{"compound": "Fe4Ni5", "system": "(100) film, slab thickness ca. 11 Å, Miller indices {110} referred to the underlying cubic lattice", "method": "mBEEF", "electronic DOS in a window of about ±0.2 eV centered on the Fermi energy [states/eV per atom]": 0.755, "spin polarisation of the electronic states near the Fermi level [%]": -66.07, "largest on-site spin moment [Bohr magnetons]": 3.066}
{"compound": "FePt2", "space_group": "I41/amd", "system": "(001) surface, 23.0 Å film", "method": "PBEsol", "electronic DOS in a window of about ±0.2 eV centered on the Fermi energy [states/eV per atom]": 0.851, "spin polarisation of the electronic states near the Fermi level [%]": -28.07, "largest on-site spin moment [Bohr magnetons]": 3.316}
{"compound": "Ti2CF2 MXene", "method": "mBEEF", "electronic DOS in a window of about ±0.2 eV centered on the Fermi energy [states/eV per atom]": 0.357}
{"compound": "Zr3NbPd2", "system": "(110) film, parent-cubic {110} orientation, thickness of about 10 Å, with replacement of the outermost palladium by copper", "method": "HSE06", "electronic DOS in a window of about ±0.2 eV centered on the Fermi energy [states/eV per atom]": 1.013}